With r2SCAN meta-GGA, we obtain for an O atom (bonded to 3 In and 1 Ga; to 3 In and 2 Ga without the defect; 2.93 Å from the defect) at an O vacancy (charge +2; the missing O was bonded to 3 Ga; nearest metals Ga at 2.2 Å, Ga at 2.5 Å, Ga at 2.6 Å, Ga at 2.8 Å and Ga at 3.1 Å) in a-InGaO (In:Ga = 2:1) (remark: such values missed their lab check; a learned potential made the glass; the structure isn't a minimum in HSE06) a nuclear quadrupole coupling constant C_Q of ¹⁷O of 2.30 MHz and an EFG tensor asymmetry of 0.79.

Calculations on an O atom (bonded to 1 In and 2 Ga; 1.62 Å from the defect) at interstitial H (charge -1; as a hydroxyl; nearest metals Ga at 2.2 Å, Ga at 2.4 Å, In at 2.7 Å, In at 3.0 Å and Ga at 3.2 Å) in a-InGaO (In:Ga = 1:5) with r2SCAN meta-GGA (remark: such values missed their lab check; a learned potential made the glass; metals trap two of the electrons, and in HSE06 such forms are almost never as stable as charge +1; includes a lasting rearrangement of the glass) yield a nuclear quadrupole coupling constant C_Q of ¹⁷O of 3.57 MHz and an EFG tensor asymmetry of 0.58.

With LAK on r2SCAN geometries, we obtain for an O atom (bonded to 3 Ga; 2.97 Å from the defect) at an O vacancy (charge 0; the missing O was bonded to 2 Ga and 1 Zn; nearest metals Ga at 1.4 Å, Ga at 1.6 Å, Zn at 2.3 Å, Ga at 2.8 Å and Ga at 3.2 Å) in a-GaZnO (Ga:Zn = 5:1) (remark: such values missed their lab check; a learned potential made the glass) a nuclear quadrupole coupling constant C_Q of ¹⁷O of 4.58 MHz.

With r2SCAN meta-GGA, we obtain for an O atom (bonded to 3 In and 1 Zn; 3.36 Å from the defect) at an O vacancy with one H 2.8 Å away (charge -1; as H on metal; the missing O was bonded to 3 In; the metals nearest to the vacant site are In at 1.5 Å, In at 1.9 Å, In at 2.3 Å, In at 2.8 Å and In at 3.4 Å) in a-InZnO (In:Zn = 5:1) (remark: such values missed their lab check; a learned potential made the glass; metals trap two of the electrons, and in HSE06 such forms are almost never as stable as charge +1; the sign means little, as η is near 1) a nuclear quadrupole coupling constant C_Q of ¹⁷O of -2.17 MHz and an EFG tensor asymmetry of 0.90.

With LAK on r2SCAN geometries, we obtain for an O atom (bonded to 1 In and 2 Ga; 2.58 Å from the defect) at an O vacancy (charge +2; the missing O was bonded to 2 Ga; nearest metals Ga at 2.2 Å, Ga at 2.7 Å, Ga at 2.9 Å, In at 3.4 Å and In at 3.5 Å) in a-InGaO (In:Ga = 1:2) (remark: such values missed their lab check; a learned potential made the glass) a nuclear quadrupole coupling constant C_Q of ¹⁷O of 4.95 MHz.

With r2SCAN meta-GGA, we obtain for an O atom (bonded to 3 In; 2.34 Å from the defect) at interstitial H (charge -1; as H on metal; nearest metals Ga at 1.7 Å, In at 2.1 Å, In at 2.1 Å, In at 2.9 Å and Ga at 3.2 Å) in amorphous phase of In-Ga-Zn-O with 3:2:1 cation stoichiometry (remark: such values missed their lab check; a learned potential made the glass; usually not the lowest form at this charge) a nuclear quadrupole coupling constant C_Q of ¹⁷O of 4.75 MHz and an EFG tensor asymmetry of 0.85.

With r2SCAN meta-GGA, we obtain for an O atom (bonded to 2 Ga and 1 Zn at 1.85 to 2.11 Å) in amorphous phase of In-Ga-Zn-O with 2:3:1 cation stoichiometry (defect-free, melt-quenched sample 3) (remark: such values missed their lab check; a learned potential made the glass) a nuclear quadrupole coupling constant C_Q of ¹⁷O of 5.10 MHz and an EFG tensor asymmetry of 0.86.

With r2SCAN meta-GGA, we obtain for an O atom (bonded to 3 Ga at 1.81 to 1.92 Å) in a-GaZnO (Ga:Zn = 2:1) (defect-free, melt-quenched sample 8) (remark: such values missed their lab check; a learned potential made the glass) a nuclear quadrupole coupling constant C_Q of ¹⁷O of 5.94 MHz and an EFG tensor asymmetry of 0.30.